First-principles data

hybrid DFT (HSE06) run on ZnInAlS4 in I-4, -3% biaxial strain in the (100) plane finished: computed energy gap = 3.22 eV
r2SCAN+D3(BJ) run on InGaZnO4 in #160 finished: computed lowest direct bandgap = 1.766 eV [experimental value: InGaZnO4 (R-3m): band gap = 3.5 eV (single crystal)]